Simulation summary

Formula & Symmetry & System & Method & Remark & Surface energy γ [J/m2] \\
\hline
Si33C31 & Pm & (110) surface & r²SCAN & - & 2.31 \\
orthorhombic tantalum cobalt silicide (TaCoSi) & #62 & (210) facet, nonmagnetic calculation & GGA-PBEsol & - & 2.88 \\
rhombohedral thulium aluminum oxide (Tm3AlO6) & #148 & (11-23) facet & r²SCAN & - & 1.49 \\
CaTiTeO6 & Pna21 & (001) surface & r²SCAN & - & 1.24 \\
orthorhombic gallium sulfide (Ga2S3) & #44 & (130) facet & r²SCAN & - & 0.48 \\
CsCl-type LaTl & #221 & (321) facet & r²SCAN+rVV10 & - & 0.95 \\
triclinic Cs11LiPd6I12Cl24 & #1 & (03-1) facet & r²SCAN & - & 0.14 \\
Al23VTe12S24 & P1 & (001) surface & r²SCAN & perhaps lowered by a distortion & 0.60 \\
Hf2Zr4AgHg & Pmmm & (121) surface & r²SCAN+rVV10 & - & 2.02 \\
orthorhombic rubidium calcium chloride (RbCaCl3) & #62 & (101) facet & r²SCAN+rVV10 & - & 0.34 \\
orthorhombic Ba3Cu2ScInO5Te2 & #64 & (131) facet & r²SCAN & perhaps lowered by a distortion & 0.69 \\
triclinic zirconium niobium chloride (ZrNb2Cl6) & #2 & (011) facet & r²SCAN+rVV10 & - & 0.24 \\
monoclinic MgP2O6 & #15 & (11-2) facet & r²SCAN & may be polar & 0.99 \\
cubic titanium tantalum nitride (Ti3TaN4) & #221 & (100) facet & r²SCAN & - & 1.52 \\
tetragonal barium copper oxide (BaCu4O4) & #125 & (212) facet & r²SCAN & - & 0.64 \\
TiMoC2 & P63/mmc & (10-11) surface & r²SCAN & - & 3.00 \\
In6AsP5 & C222 & (031) surface & r²SCAN+rVV10 & - & 0.82 \\
tetragonal manganese gallium silicide (Mn5Ga2Si) & #139 & (114) facet & r²SCAN & - & 1.40 \\
rhombohedral potassium protactinium oxide (KPa3O8) & #166 & (0001) facet & r²SCAN+rVV10 & - & 0.18 \\
tetragonal intermetallic Mn3Al & #139 & (001) facet & r²SCAN & - & 1.91 \\
rhombohedral intermetallic CoNi & #166 & (10-14) facet & r²SCAN & - & 2.23 \\
tetragonal Ta4FeSiB2 & #140 & (102) facet & r²SCAN & - & 3.14 \\
tetragonal ZnSi3C2N2 & #115 & (114) facet & r²SCAN & - & 2.58 \\
Ni8Si & I4/mmm & (110) surface & r²SCAN & - & 2.43 \\